Relaxed structures from a DFT study of Ti on In's site near the interface of amorphous HfO2 on amorphous In3GaZn2O8

They can include metastable forms and reference structures, such as a clean host or a free molecule. Learned potentials proposed many of the starting structures, and made any amorphous part.

A periodic cell (Ga20Hf80In59O320TiZn40, net moment 1 μB), relaxed in HSE06:
520
Lattice="11 11 0 -11 11 0 0 0 26.6804" pbc="T T T"
O 4.341 5.782 0.323
In 1.727 9.221 0.261
O 4.327 16.784 0.329
In 1.721 20.239 0.264
O 5.009 11.042 0.54
O -5.976 11.048 0.552
O -7.517 8.291 0.721
O 3.488 8.283 0.72
Ga 0.823 4.071 0.755
Ga 0.778 15.042 0.76
O -0.511 5.381 0.918
Ti -1.326 12.712 0.86
O -0.511 16.386 0.906
In -1.363 1.822 0.956
O 0.43 7.75 1.101
Zn -5.948 12.898 1.133
Zn 5.035 12.894 1.119
O 0.423 18.767 1.111
O -3.97 5.311 1.426
Zn -4.1 7.382 1.418
Zn 6.905 7.399 1.423
O -3.973 16.314 1.427
O -3.562 9.73 1.455
O 7.415 9.675 1.464
O -2.147 7.374 1.571
O -2.141 18.36 1.569
In -1.39 9.421 1.785
O 0.516 13.504 1.832
In -1.4 20.4 1.793
O 0.593 2.582 1.912
O 0.701 10.176 1.891
In -9.105 11.935 1.938
In 1.874 11.926 1.935
O 0.692 21.205 1.893
O 1.935 5.058 1.966
In -6.143 9.527 1.962
In 4.851 9.522 1.961
O 1.902 16.024 1.98
In 3.662 6.525 2.103
In 3.65 17.526 2.107
Zn -3.754 11.444 2.348
Zn 7.204 11.424 2.285
In -2.108 16.253 2.348
In -2.107 5.274 2.357
Ga 0.735 6.452 2.407
O -1.725 11.458 2.433
O 3.526 13.149 2.438
Zn 5.928 15.139 2.436
Ga 0.723 17.444 2.398
O 9.225 11.411 2.483
O -7.455 13.15 2.451
O -4.562 13.293 2.529
O 6.43 13.292 2.514
Zn -5.061 15.139 2.45
O -1.834 3.21 2.776
O -5.622 7.627 2.752
O 5.378 7.629 2.758
O -1.807 14.212 2.786
O -7.897 10.401 2.928
O 3.101 10.403 2.924
Zn 3.017 3.822 3.278
O 2.12 7.351 3.27
Zn 3.009 14.817 3.279
O 2.109 18.345 3.264
O 4.599 5.041 3.444
O 4.592 16.039 3.438
O 5.758 10.714 3.547
O -5.236 10.708 3.553
O -0.516 5.987 3.656
In 1.521 9.241 3.695
O -0.52 16.979 3.653
In 1.516 20.24 3.689
Zn 4.189 11.841 3.846
O -0.763 9.114 3.879
Zn -6.802 11.838 3.855
O -0.757 20.101 3.882
In -0.004 3.343 4.005
Zn 7.754 13.441 3.972
Zn -3.209 13.475 3.968
In -0.019 14.352 3.998
O -3.114 5.633 4.24
O -3.117 16.63 4.241
O 0.646 1.277 4.312
O 0.665 12.291 4.292
In -1.065 11.14 4.493
In 9.923 11.117 4.526
In -5.25 6.585 4.661
In 5.753 6.585 4.665
In -1.786 7.402 4.662
In -1.786 18.39 4.663
O 1.838 3.994 4.76
O 1.828 14.981 4.764
O -3.744 8.103 4.864
O 7.26 8.106 4.868
O -3.001 11.683 4.917
O 7.992 11.683 4.947
In -4.387 9.941 5.325
In 6.61 9.944 5.321
O -7.55 12.308 5.514
O 3.453 12.318 5.508
O -1.204 3.681 5.641
O 3.814 6.905 5.676
O -9.179 9.289 5.738
O 1.822 9.287 5.741
O -3.941 14.1 5.683
O 7.058 14.101 5.686
O -1.206 14.68 5.652
O 3.809 17.905 5.668
Ga -2.916 4.659 5.853
Ga -2.917 15.661 5.858
In 2.59 5.258 6.222
In 1.51 12.121 6.25
In 2.584 16.257 6.218
O -4.693 5.521 6.349
O -6.281 9.704 6.324
O 4.715 9.709 6.317
In -9.491 12.1 6.257
O -4.693 16.518 6.354
O -1.12 7.911 6.546
Ga -7.672 8.466 6.512
Ga 3.329 8.466 6.515
O -0.37 11.03 6.512
O 10.627 11.013 6.531
O -1.119 18.906 6.547
Ga -6.759 11.399 6.922
Ga 4.237 11.403 6.916
In -3.385 12.428 6.935
Zn -5.5 14.594 6.878
Zn 5.498 14.598 6.875
Zn 0.287 9.167 6.966
In 7.606 12.426 6.956
Zn 0.294 20.152 6.976
O -3.573 10.366 7.197
O 7.413 10.362 7.205
O -5.444 12.568 7.396
O 5.548 12.573 7.399
O 3.825 4.258 7.495
O -2.197 5.299 7.455
O 1.009 5.498 7.486
O 3.824 15.262 7.491
O -2.202 16.299 7.462
O 1.007 16.5 7.485
In -0.436 3.958 7.664
In -0.438 14.96 7.666
O 0.835 2.232 7.919
Ga -1.861 7.031 7.938
O -8.283 11.269 7.915
O 2.714 11.276 7.91
O 0.836 13.238 7.919
Ga -1.862 18.031 7.942
O -1.933 2.301 8.068
O -1.936 13.297 8.068
Zn -4.643 6.052 8.17
O 2.808 8.1 8.247
Zn -4.642 17.046 8.174
O 2.801 19.1 8.243
In -0.71 11.568 8.562
In 10.287 11.565 8.569
O 7.528 7.547 8.739
O -3.471 7.55 8.734
O -4.675 15.074 8.811
O 6.326 15.081 8.806
O 0.461 9.754 8.854
O 0.46 20.75 8.863
Zn 1.465 6.711 8.976
Zn 1.465 17.709 8.978
In 7.019 9.65 9.087
In -3.976 9.658 9.084
O -0.6 7.008 9.286
O -0.6 18.008 9.289
Zn -5.582 12.32 9.413
Zn 5.414 12.317 9.415
Zn -8.88 12.916 9.358
Zn 2.122 12.918 9.357
In 4.295 4.458 9.543
In -8.401 9.769 9.529
In 2.6 9.773 9.525
In 4.296 15.461 9.539
O -5.988 10.386 9.568
O 5.008 10.385 9.574
In -2.988 3.354 9.747
O -1.973 10.032 9.731
O 9.022 10.033 9.735
O -3.717 12.245 9.731
O 7.281 12.254 9.725
In -2.988 14.346 9.747
O -0.975 4.224 9.788
O -5.74 6.413 9.828
O 5.26 6.409 9.831
O -0.975 15.222 9.789
O -7.024 13.447 9.884
O 3.976 13.451 9.885
O 2.651 5.646 10.247
O 2.652 16.645 10.247
Ga -0.509 8.79 10.254
Ga -0.511 19.789 10.258
O -0.587 1.186 10.52
O -0.583 12.186 10.516
O 1.315 8.029 10.704
O -8.695 11.433 10.741
O 2.308 11.434 10.739
O 1.317 19.027 10.708
Ga -1.21 5.892 10.775
Ga -1.21 16.89 10.776
In -4.005 7.045 10.982
In 6.995 7.042 10.987
In 3.768 7.169 11.133
In 3.768 18.168 11.136
O 1.64 2.951 11.183
O -3.001 5.258 11.162
O -4.363 9.062 11.154
O 6.632 9.059 11.157
In 8.509 11.575 11.249
O 1.641 13.951 11.183
O -3 16.256 11.163
O -1.847 7.65 11.322
In -2.483 11.57 11.25
O -1.847 18.65 11.324
O -7.432 9.136 11.532
O 3.563 9.135 11.537
Ga -5.843 10.121 11.532
Ga 5.152 10.119 11.537
In -0.398 3.017 11.579
In -0.397 14.016 11.578
O -2.493 2.698 11.767
Zn -10.253 11.373 11.847
Zn 0.749 11.372 11.844
O -2.491 13.695 11.767
In -7.446 12.909 11.92
In 3.555 12.91 11.92
O 4.036 4.057 12.108
In 2.024 4.771 12.104
O -0.209 9.676 12.08
O 4.037 15.057 12.111
In 2.025 15.77 12.103
O -0.209 20.676 12.082
O -0.134 5.22 12.163
O -5.585 11.873 12.22
O 5.416 11.874 12.22
O -0.133 16.22 12.162
O -5.598 6.74 12.545
O 5.399 6.74 12.546
In 1.314 8.313 12.779
In 1.312 19.312 12.781
Zn -2.961 4.203 12.905
Zn -2.961 15.2 12.903
O -2.944 10.691 13.026
O 8.053 10.692 13.025
In -1.887 8.786 13.079
In -1.889 19.788 13.079
O -0.175 1.509 13.158
O 2.59 6.585 13.162
O -0.173 12.507 13.156
O 2.593 17.586 13.161
Ga 4.966 5.088 13.271
Ga 4.968 16.088 13.272
O -8.382 12.005 13.564
O 2.618 12.003 13.563
O -5.797 9.852 13.673
O 5.202 9.852 13.674
O -4.614 15.09 13.8
O 6.387 15.09 13.804
O 1.23 3.927 13.95
O -0.307 7.482 13.853
O 1.231 14.926 13.948
O -0.309 18.482 13.854
Zn -5.132 8.044 13.979
Zn 5.866 8.043 13.98
O -3.273 7.741 14.104
O 7.726 7.741 14.102
Hf -4.64 11.411 14.21
Hf 6.359 11.413 14.211
Zn -7.626 10.367 14.331
Zn 3.372 10.365 14.332
O -1.808 4.592 14.416
Hf -0.033 5.573 14.368
O -1.808 15.59 14.413
Hf -0.032 16.572 14.366
O -8.766 8.767 14.642
O 2.233 8.766 14.643
Hf 1.193 2.029 14.685
Zn -1.208 11.731 14.7
Zn 9.791 11.733 14.703
Hf 1.194 13.028 14.683
O 4.315 5.301 15.007
O 4.317 16.302 15.008
O -5.787 12.924 15.099
O 5.212 12.925 15.101
Hf 3.129 6.999 15.342
Hf 3.13 17.999 15.341
O -10.504 10.953 15.396
O 0.496 10.952 15.396
O -2.923 11.457 15.388
O 8.076 11.458 15.39
Zn -2.712 6.72 15.578
Zn -2.711 17.722 15.576
O -0.554 2.444 15.665
O -6.108 7.977 15.676
O 4.89 7.977 15.676
O -0.553 13.442 15.661
O 1.482 5.912 15.814
Hf -5.178 14.901 15.774
Hf 5.821 14.9 15.777
O 1.483 16.912 15.81
O -0.993 5.951 16.25
O -5.13 10.767 16.189
O 5.868 10.768 16.189
O -8.536 13.376 16.233
O 2.465 13.375 16.232
O -0.992 16.952 16.246
O -7.874 10.717 16.291
O 3.124 10.716 16.291
Hf -1.742 3.867 16.438
O -4.049 5.453 16.391
O -3.515 13.813 16.389
O 7.484 13.813 16.393
Hf -1.741 14.865 16.433
O -4.05 16.455 16.387
Hf -9.623 9.741 16.681
Hf 1.375 9.742 16.683
Hf -6.654 12.214 16.849
Hf 4.344 12.212 16.85
O -3.357 7.941 17.072
O 7.643 7.943 17.069
Hf -5.187 8.936 17.203
Hf 5.813 8.937 17.203
O 2.476 7.831 17.254
Hf -3.213 11.924 17.316
Hf 7.786 11.923 17.318
O -6.335 14.395 17.343
O 4.661 14.396 17.346
O 2.476 18.83 17.252
O -0.205 8.295 17.387
O -0.204 19.296 17.384
O 0.143 4.12 17.599
Hf 0.648 6.42 17.638
O 0.146 15.122 17.593
Hf 0.648 17.421 17.633
O -1.53 10.694 17.675
O 9.472 10.696 17.673
Hf 2.024 3.322 17.911
Hf 2.025 14.323 17.909
O -1.749 2.09 18.246
O -2.359 4.667 18.219
O -1.748 13.092 18.237
O -2.357 15.669 18.212
O -5.051 12.276 18.328
O 5.946 12.277 18.329
Hf -1.956 19.819 18.348
Hf -3.915 6.026 18.355
O -5.686 7.398 18.438
O 5.314 7.4 18.438
Hf -1.957 8.817 18.351
Hf -3.912 17.029 18.351
O -6.499 9.902 18.533
O 4.5 9.902 18.531
O -3.777 10.029 18.527
O 7.223 10.032 18.526
O -9.706 10.682 18.478
O 1.289 10.683 18.48
O 2.186 5.192 18.708
O -7.631 12.896 18.683
O 3.366 12.894 18.684
O 2.187 16.192 18.707
O 0.905 2.146 19.128
O 0.902 13.148 19.125
Hf -0.509 0.578 19.23
Hf -0.511 11.581 19.229
O -5.018 15.816 19.326
O 5.984 15.812 19.334
Hf -0.942 3.689 19.435
Hf -7.362 8.16 19.413
Hf 3.636 8.159 19.41
Hf -5.752 14.003 19.449
Hf -0.94 14.693 19.428
O -0.304 5.893 19.508
O -2.649 7.197 19.506
Hf 5.243 14.001 19.454
O -0.3 16.897 19.503
O -2.646 18.2 19.501
O 1.523 7.739 19.762
O 1.528 18.743 19.765
O -0.979 9.499 20.006
Hf -5.098 10.704 20.034
Hf 5.896 10.708 20.033
O -0.973 20.502 20.001
Hf -8.496 11.689 20.093
Hf 2.497 11.694 20.099
O 6.826 13.445 20.52
O -4.167 13.455 20.515
Hf 1.541 5.795 20.634
Hf 1.541 16.797 20.631
O -1.16 1.955 20.705
O -2.279 4.508 20.735
O 3.638 6.562 20.659
O -6.477 12.041 20.731
O 4.515 12.044 20.734
O -1.166 12.961 20.697
O -2.279 15.517 20.722
O 3.641 17.562 20.658
O -8.271 9.735 20.759
O 2.719 9.735 20.754
O -5.925 9.034 20.915
O 5.067 9.038 20.913
O 0.496 4.005 21.032
O -10.355 11.202 21.003
O 0.636 11.204 21.008
O 0.489 15.01 21.033
Hf -1.689 6.349 21.14
Hf -1.684 17.354 21.137
Hf 0.714 9.09 21.194
O -6.693 14.693 21.156
O 4.304 14.696 21.161
Hf 0.718 20.092 21.197
O -3.675 10.64 21.392
O 7.318 10.639 21.39
O -8.687 12.931 21.727
O 2.299 12.94 21.727
O 0.115 6.992 21.884
O 0.12 17.998 21.882
Hf -3.494 14.501 21.996
Hf 7.489 14.495 22.003
Hf 0.329 2.161 22.077
O -2.942 7.614 22.11
Hf 0.312 13.167 22.082
O -2.944 18.613 22.102
Hf 4.4 5.497 22.235
Hf 4.397 16.501 22.238
O -4.585 5.217 22.401
O -4.581 16.214 22.391
O 2.265 5.641 22.535
O 2.264 16.649 22.535
Hf -7.085 9.158 22.612
Hf 3.902 9.155 22.608
Hf -2.779 9.526 22.669
Hf 8.218 9.526 22.664
Hf -6.831 13.155 22.658
Hf 4.149 13.162 22.666
O 1.967 8.57 22.826
O -0.765 9.412 22.809
O 1.975 19.581 22.834
O -0.767 20.412 22.799
O -2.137 5.362 23.079
O -6.749 11.049 23.142
O 4.197 11.053 23.133
O -2.128 16.363 23.068
O -2.109 2.62 23.283
O -6.204 7.385 23.277
O 4.789 7.382 23.273
O -4.783 13.357 23.253
O 6.192 13.366 23.266
O -2.072 13.608 23.262
O 4.051 4.051 23.642
O 4.039 15.063 23.648
O 0.603 0.686 23.721
O 0.592 11.693 23.737
O 0.424 3.256 23.817
Hf -3.724 6.587 23.806
Hf 1.355 6.87 23.821
O 0.439 14.268 23.813
Hf -3.718 17.584 23.802
Hf 1.356 17.88 23.819
O 7.287 8.648 24.261
O -3.718 8.653 24.269
O -2.377 10.904 24.264
O 8.618 10.913 24.252
Hf -1.284 4.218 24.556
O -7.785 12.834 24.567
O 3.209 12.851 24.582
Hf -1.267 15.228 24.555
Hf -0.472 10.254 24.693
Hf -3.429 12.725 24.658
Hf 7.537 12.703 24.675
Hf -0.481 21.257 24.689
O -0.058 5.914 24.91
O -7.229 9.224 24.86
O 3.751 9.214 24.853
O -0.053 16.922 24.908
O -5.233 5.824 25.013
O 5.766 5.819 25
O 2.815 6.313 25.045
O -4.831 11.243 25.008
O 6.134 11.199 24.954
O 2.819 17.324 25.043
O 0.598 8.513 25.237
O 0.597 19.519 25.241
Hf 1.171 1.908 25.26
Hf -6.858 11.141 25.287
Hf 4.119 11.133 25.275
Hf 1.149 12.922 25.275
O -3.004 14.556 25.406
O -2.969 3.51 25.484
O -2.573 6.248 25.482
O -2.567 17.263 25.475
Hf 3.844 4.345 25.608
Hf -6.501 7.405 25.595
Hf 4.5 7.401 25.585
Hf 3.822 15.346 25.612
Hf -3.679 9.894 26.069
Hf 7.306 9.894 26.067
O -0.15 0.579 26.193
O -0.409 3.123 26.207
O -1.685 9.151 26.216
O -0.188 11.596 26.217
O -0.451 14.098 26.189
O -1.692 20.159 26.22
O 2.156 3.52 26.279
Zn -4.252 4.681 26.306
O 2.13 14.533 26.283
Zn -4.253 15.691 26.311
Hf -0.963 7.109 26.367
O -5.745 14.201 26.427
O 5.245 14.212 26.427
Hf -0.964 18.118 26.365
O -8.623 11.298 26.505
O 2.347 11.285 26.49
O -4.938 8.322 26.563
O 6.052 8.311 26.551
O -2.879 12.03 26.634
O 7.954 11.968 26.631
